Simulation summary

r2SCAN+rVV10 gives the etch step CCl4(g) → CCl3 (on 1 Si) + Cl (on 1 Si) (CCl4 breaking its C-Cl bond) on bare Si(111), with adatoms and rest atoms (2×2) (1.54 nm² cell) (remark: not checked against measurements) an Ea from the adsorbed state of 0.20 eV, a transition-state energy relative to the separated reactants of -0.40 eV, a barrier height for the reverse reaction of 3.30 eV and a highest overall barrier between any state and a later state on the energy profile of 0.20 eV.

ωB97X-D3(BJ) gives the transition state of the gas-phase protolysis MoF5 + HN(CH3)2 → Mo(N(CH3)2)F4 + HF (doublet path) a distance between the H and F atoms of the bond being made of 1.01 Å and a Mayer bond order (MBO) of the H–F bond being formed of 0.75.

rev-vdW-DF2 predicts that the band of the rock of CH2 bonded to C and N (mixed with the rock of CH3 bonded to C; the higher in wavenumber of 2 such; one mode per cell) at the reacting site after the step O-SiMe3* + SiH2(NEt2)2 → O-SiH2(NEt2)* + SiMe3(NEt2) (earlier: SiMe3(NMe2) binds at O-H and loses NMe2 as HNMe2) on α-cristobalite SiO2(101) with 4.9 single silanols per nm² (1.6 nm² cell) (remark: such values missed their lab check in r2SCAN+rVV10; the product may have lower forms) has a harmonic frequency ω of 1182 cm-1.

HISS gives F_{O} in disilicon dinitride oxide (Si2N2O) (space group Cmc2_1) (net magnetization 1 μB (q = 0), 0 μB (q = -1), metastable geometry for q = 0) (remark: one charge is never the lowest (negative U); it has rearranged away from the named sites; one vibration describes it poorly; such barriers missed their lab check, and real ones can be far lower) an electron capture barrier Eb (classical, CCD, initial charge state q = 0) of 0.05 eV, a ΔEb for e⁻ capture (Marcus), initial charge state 0 of 0.06 eV and a Marcus barrier for hole capture in charge state -1 of 0.06 eV.

r2SCAN ΔSCF on r2SCAN+rVV10 geometries predicts that a C atom (in C4H10AlO; bonded to 3 H and C; one of 2 alike) of the adsorbed product of the step O-AlEt2* + H2O2 → O-AlEt(OEt)* + H2O (earlier: AlEt3 monomer binds at O-H and loses Et as C2H6) on hydroxylated α-Al2O3 (0001) facet with bridge-bonded OH at a surface concentration of 15.3/nm² (adsorbed at an areal density of 0.73/nm²) (remark: not checked against measurements; the product may have lower forms) has a carbon 1s core-electron binding energy shift (ΔCEBE) relative to the C site bonded to 3 H and one C in gaseous Al(C2H5)3 of -1.53 eV, a ΔEIS(C 1s) vs. C bonded to 3 H and C in gaseous AlEt3 of -0.72 eV and a screening contribution to the C 1s CLS with respect to C bonded to 3 H and C in AlEt3(g) of -0.81 eV.

r2SCAN+rVV10 gives a free-standing (001) film of 6 cation layers cut from α-PbO2-type (Pbcn) GeO2 (indexed on a 4.3 × 5.3 × 4.8 Å cell, 2×1 cell, with 2 H2O taken up on each face per 46 Å² cell) (remark: not checked against measurements) an average M–OH bond length for surface OH coordinated to 2 cations of 1.93 Å and an average q_Bader of surface OH bound to 2 cations of -0.61 e.

LAK on r2SCAN geometries predicts that a Ga atom (bonded to 4 O; 3.25 Å from the defect) at an O vacancy (charge +2; the missing O was bonded to 2 Ga and 2 Zn; nearest metals Zn at 2.1 Å, Ga at 2.5 Å, Zn at 2.5 Å, Ga at 3.3 Å and Ga at 3.3 Å) in amorphous indium gallium zinc oxide with an atomic ratio of In:Ga:Zn = 1:3:6 (remark: such values missed their lab check; a learned potential made the glass; includes a lasting rearrangement of the glass) has a ⁷¹Ga quadrupole coupling C_Q (eQV_zz/h) of -15.6 MHz.

rev-vdW-DF2 gives an ordered monolayer of the phosphonic acid C11H26NO3P (R-PO(OH)2 → RPO3H* + ½ H2, R = 11-aminoundecyl) on bare (110) surface of NiAl (coverage 3.46 molecules nm⁻², 2 per surface cell) (remark: not checked against measurements) a reaction energy per molecule relative to the uncoated surface and gas-phase molecules (negative = favorable) of -3.17 eV, an areal reaction energy ΔE/A (uncoated surface and gas as reference, ΔE < 0 favorable) of -11.0 eV/nm² and a WF of the uncoated surface of 4.92 eV.

r2SCAN on HSE06 geometries predicts that Zr on Y's site next to Zr on Y's site in cubic Y2O3 (space group Ia-3) (charge -1, spin 1/2, on the Y site with 6 O at a mean 2.28 Å and the Y site with 6 O at a mean 2.28 Å, about C1 symmetry) has a combined contribution of all oxygen atoms to the net spin magnetisation of 0.35 electrons, a combined contribution of all yttrium atoms to the net spin magnetisation of 0.20 electrons and a combined contribution of all zirconium atoms to the net spin magnetisation of 0.45 electrons.

PBEsol on r2SCAN geometries predicts that Ta interstitial in a-Si2N2O (+1 charge state, Fermi level at the middle of the gap, averaged over supercells using the most stable site in each) (remark: not checked against measurements; a learned potential made the glass; the guest binds to a flaw of the glass in some cells; the glass settled further in some cells; this method may prefer other sites) has a solution energy with respect to elemental bulk Ta of 1.96 eV and an incorporation energy relative to an isolated Ta atom of -6.97 eV.

r2SCAN ΔSCF on r2SCAN+rVV10 geometries predicts that a C atom (bonded to 3 H and Al, and to W of the surface; one of 3 alike) of intact adsorbed AlMe3 on clean W(110) (adsorbed at an areal density of 0.88/nm²) (remark: not checked against measurements; at best metastable, as a reacted form is lower) has a ΔBE(C 1s) vs. C bonded to 3 H and Al in AlMe3(g) (adsorbate-free surface work function added) of -1.18 eV, an initial-state part of the C 1s shift (relative to C bonded to 3 H and Al in gaseous AlMe3, after adding the adsorbate-free surface's work function) of 1.69 eV and a final-state (screening) part of the C 1s shift (relative to C bonded to 3 H and Al in gaseous AlMe3, after adding the adsorbate-free surface's work function) of -2.87 eV.

r2SCAN+rVV10//rev-vdW-DF2 predicts that the surface reaction Si(CH3)3* → Si(CH3)2* + CH3* on η2 CuAl(001) (Al/Cu termination, b < c < a setting) (remark: the same calculation in rev-vdW-DF2 missed its lab check) has an activation energy from the adsorbed reactant of 0.81 eV.